{"compound": "SrIn2Ga2", "space_group": "I4/mmm", "method": "r²SCAN", "reflectivity at 450 nm [%]": 61, "reflectivity at 550 nm [%]": 54, "reflectivity at 633 nm [%]": 58, "reflectivity at 650 nm [%]": 60}
{"compound": "Ni2TiGa", "space_group": "P6_3/mmc", "method": "r²SCAN", "reflectivity at 450 nm [%]": 53, "reflectivity at 550 nm [%]": 57, "reflectivity at 633 nm [%]": 55, "reflectivity at 650 nm [%]": 54}
{"compound": "Ta5Au", "space_group": "Cmmm", "method": "r²SCAN", "reflectivity at 450 nm [%]": 52, "reflectivity at 550 nm [%]": 57, "reflectivity at 633 nm [%]": 60, "reflectivity at 650 nm [%]": 61}
{"compound": "ZrCu3Zn", "space_group": "P2_1/m", "method": "r²SCAN", "reflectivity at 450 nm [%]": 48, "reflectivity at 550 nm [%]": 57, "reflectivity at 633 nm [%]": 59, "reflectivity at 650 nm [%]": 61}
{"compound": "Au4Ge", "space_group": "Cmmm", "method": "r²SCAN", "reflectivity at 450 nm [%]": 56, "reflectivity at 550 nm [%]": 60, "reflectivity at 633 nm [%]": 69, "reflectivity at 650 nm [%]": 72}
{"compound": "TiCuSiP", "space_group": "P4/nmm", "method": "r²SCAN", "reflectivity at 450 nm [%]": 48, "reflectivity at 550 nm [%]": 49, "reflectivity at 633 nm [%]": 50, "reflectivity at 650 nm [%]": 51}
{"compound": "Sc5PdAu4", "space_group": "P4/mmm", "method": "r²SCAN", "reflectivity at 450 nm [%]": 25, "reflectivity at 550 nm [%]": 30, "reflectivity at 633 nm [%]": 52, "reflectivity at 650 nm [%]": 55}
{"compound": "Sc4CSb2", "space_group": "I4/mmm", "method": "r²SCAN", "reflectivity at 450 nm [%]": 38, "reflectivity at 550 nm [%]": 34, "reflectivity at 633 nm [%]": 33, "reflectivity at 650 nm [%]": 33}
{"compound": "CaZn2Ga4", "space_group": "C2/m", "method": "r²SCAN", "reflectivity at 450 nm [%]": 71, "reflectivity at 550 nm [%]": 68, "reflectivity at 633 nm [%]": 66, "reflectivity at 650 nm [%]": 67}
{"compound": "Zr2RuCu", "space_group": "P4/mmm", "method": "r²SCAN", "reflectivity at 450 nm [%]": 46, "reflectivity at 550 nm [%]": 52, "reflectivity at 633 nm [%]": 56, "reflectivity at 650 nm [%]": 56}
{"compound": "Zr3GeO", "space_group": "Cmcm", "method": "r²SCAN", "reflectivity at 450 nm [%]": 46, "reflectivity at 550 nm [%]": 53, "reflectivity at 633 nm [%]": 50, "reflectivity at 650 nm [%]": 50}
{"compound": "MgRhPdCu", "space_group": "F-43m", "method": "r²SCAN", "reflectivity at 450 nm [%]": 58, "reflectivity at 550 nm [%]": 61, "reflectivity at 633 nm [%]": 62, "reflectivity at 650 nm [%]": 62}
{"compound": "Ca2PdSn", "space_group": "Amm2", "method": "r²SCAN", "reflectivity at 450 nm [%]": 55, "reflectivity at 550 nm [%]": 52, "reflectivity at 633 nm [%]": 58, "reflectivity at 650 nm [%]": 59}
{"compound": "ScZr6Zn", "space_group": "Amm2", "method": "r²SCAN", "reflectivity at 450 nm [%]": 58, "reflectivity at 550 nm [%]": 58, "reflectivity at 633 nm [%]": 59, "reflectivity at 650 nm [%]": 59}
{"compound": "PdAu2Zn", "space_group": "I4/mmm", "method": "r²SCAN", "reflectivity at 450 nm [%]": 51, "reflectivity at 550 nm [%]": 63, "reflectivity at 633 nm [%]": 66, "reflectivity at 650 nm [%]": 66}
{"compound": "PdAu6Sn", "space_group": "Amm2", "method": "r²SCAN", "reflectivity at 450 nm [%]": 57, "reflectivity at 550 nm [%]": 63, "reflectivity at 633 nm [%]": 68, "reflectivity at 650 nm [%]": 69}
{"compound": "Sc2Pd3Al", "space_group": "P-3m1", "method": "r²SCAN", "reflectivity at 450 nm [%]": 29, "reflectivity at 550 nm [%]": 36, "reflectivity at 633 nm [%]": 63, "reflectivity at 650 nm [%]": 66}
{"compound": "Sr2Pd4Ga3Ge", "space_group": "P-4m2", "method": "r²SCAN", "reflectivity at 450 nm [%]": 54, "reflectivity at 550 nm [%]": 71, "reflectivity at 633 nm [%]": 74, "reflectivity at 650 nm [%]": 75}
{"compound": "ZrSn2", "space_group": "Fddd", "method": "r²SCAN", "reflectivity at 450 nm [%]": 55, "reflectivity at 550 nm [%]": 53, "reflectivity at 633 nm [%]": 53, "reflectivity at 650 nm [%]": 53}
{"compound": "AuAsTe", "space_group": "Ima2", "method": "r²SCAN+rVV10", "reflectivity at 450 nm [%]": 55, "reflectivity at 550 nm [%]": 49, "reflectivity at 633 nm [%]": 51, "reflectivity at 650 nm [%]": 52}
{"compound": "Y2InAs", "space_group": "R-3m", "method": "r²SCAN+rVV10", "reflectivity at 450 nm [%]": 40, "reflectivity at 550 nm [%]": 42, "reflectivity at 633 nm [%]": 41, "reflectivity at 650 nm [%]": 40}
{"compound": "Sr2Ag3AlGe4", "space_group": "P-4m2", "method": "r²SCAN", "reflectivity at 450 nm [%]": 49, "reflectivity at 550 nm [%]": 42, "reflectivity at 633 nm [%]": 46, "reflectivity at 650 nm [%]": 47}
{"compound": "TaPdZn2", "space_group": "P4/mmm", "method": "r²SCAN", "reflectivity at 450 nm [%]": 40, "reflectivity at 550 nm [%]": 51, "reflectivity at 633 nm [%]": 57, "reflectivity at 650 nm [%]": 60}
{"compound": "Mg3Pd20Si6", "space_group": "Fm-3m", "method": "r²SCAN", "reflectivity at 450 nm [%]": 50, "reflectivity at 550 nm [%]": 54, "reflectivity at 633 nm [%]": 63, "reflectivity at 650 nm [%]": 64}
{"compound": "NiPt2Cu", "space_group": "P4/mmm", "method": "r²SCAN", "reflectivity at 450 nm [%]": 61, "reflectivity at 550 nm [%]": 67, "reflectivity at 633 nm [%]": 68, "reflectivity at 650 nm [%]": 68}
{"compound": "PdPtCu2", "space_group": "Fm-3m", "method": "r²SCAN", "reflectivity at 450 nm [%]": 57, "reflectivity at 550 nm [%]": 62, "reflectivity at 633 nm [%]": 64, "reflectivity at 650 nm [%]": 64}
{"compound": "MgInSn3", "space_group": "Ama2", "method": "r²SCAN", "reflectivity at 450 nm [%]": 66, "reflectivity at 550 nm [%]": 66, "reflectivity at 633 nm [%]": 66, "reflectivity at 650 nm [%]": 66}
{"compound": "YGa2Ge", "space_group": "P4/mmm", "method": "r²SCAN", "reflectivity at 450 nm [%]": 70, "reflectivity at 550 nm [%]": 69, "reflectivity at 633 nm [%]": 68, "reflectivity at 650 nm [%]": 69}
{"compound": "Hf2Pt3", "space_group": "Cmcm", "method": "r²SCAN", "reflectivity at 450 nm [%]": 39, "reflectivity at 550 nm [%]": 37, "reflectivity at 633 nm [%]": 34, "reflectivity at 650 nm [%]": 34}
{"compound": "V2RuSi", "space_group": "Ama2", "method": "r²SCAN", "reflectivity at 450 nm [%]": 58, "reflectivity at 550 nm [%]": 60, "reflectivity at 633 nm [%]": 60, "reflectivity at 650 nm [%]": 61}
{"compound": "Ca2Ir2Al", "space_group": "Immm", "method": "r²SCAN", "reflectivity at 450 nm [%]": 40, "reflectivity at 550 nm [%]": 47, "reflectivity at 633 nm [%]": 50, "reflectivity at 650 nm [%]": 51}
{"compound": "TiNiRhSn", "space_group": "F-43m", "method": "r²SCAN", "reflectivity at 450 nm [%]": 49, "reflectivity at 550 nm [%]": 48, "reflectivity at 633 nm [%]": 49, "reflectivity at 650 nm [%]": 48}